r²SCAN+rVV10 run on Zn3PI3 [Pm] finished: formation energy from the elements = -0.5 eV/atom
r²SCAN run on WBa2O5 [Pnma] finished: formation energy from the elements = -3.0 eV/atom
GGA-PBE run on LuSi [Cmcm] finished: formation energy from the elements = -0.8 eV/atom
r²SCAN run on Ni4La3Si4 [I4mm] finished: formation energy from the elements = -0.7 eV/atom
r²SCAN run on Fe2ErB2 [I4/mmm], spin-restricted finished: formation energy from the elements = -0.3 eV/atom
r²SCAN run on ZrOSe [P4/nmm] finished: formation energy from the elements = -2.6 eV/atom
r²SCAN+D4 run on ThSiTe [P4/nmm] finished: formation energy from the elements = -1.0 eV/atom
GGA-PBE run on InHgAs2 [I-42d] finished: formation energy from the elements = 0.0 eV/atom
r²SCAN+D4 run on hexagonal ZnTe [P6_3mc] finished: formation energy from the elements = -0.5 eV/atom; vs observed: ZnTe (F-43m): formation enthalpy -117.57 kJ/mol
DFT-LDA run on GaCuLaGe2 [I4mm] finished: formation energy from the elements = -0.6 eV/atom
r²SCAN run on MgTl [R-3m] finished: formation energy from the elements = 0.0 eV/atom; vs observed: MgTl (Pm-3m): formation enthalpy -12 kcal/mol (298 K)
HSE run on wurtzite GaN finished: formation energy from the elements = -0.6 eV/atom; vs observed: formation enthalpy -37.7 kcal/mol (standard heat of formation extracted from N2 equilibrium pressure curve, equilibrium N2 pressure)
r²SCAN run on GaScRa2O5 [P-6m2] finished: formation energy from the elements = -2.9 eV/atom
r²SCAN run on PdYH [Cmcm], spin-restricted finished: formation energy from the elements = -0.8 eV/atom
r²SCAN run on kuramite SnCu3S4 finished: formation energy from the elements = -0.4 eV/atom
HSE06+D3 run on TaS2Cl2 [C2/m] finished: formation energy from the elements = -1.2 eV/atom
r²SCAN+rVV10 run on orthorhombic SnSe [Pnma] finished: formation energy from the elements = -0.5 eV/atom; vs observed: formation enthalpy -0.459 eV/atom
rev-vdW-DF2 run on ScCuK2Cl6 [R3] finished: formation energy from the elements = -1.9 eV/atom
r²SCAN run on Pt2Ba2H [P-6m2] finished: formation energy from the elements = -0.8 eV/atom
r²SCAN run on VNaTeO5 [P2_1/c] finished: formation energy from the elements = -2.0 eV/atom
HSE06+D3 run on PbSbO2Cl [Cmcm] finished: formation energy from the elements = -1.4 eV/atom
r²SCAN run on RhTh2 [I4/mcm] finished: formation energy from the elements = -0.6 eV/atom
r²SCAN run on Ca2MgTeO6 [P21/c] finished: formation energy from the elements = -2.5 eV/atom
r²SCAN run on AlBaGe [P-6m2] finished: formation energy from the elements = -0.6 eV/atom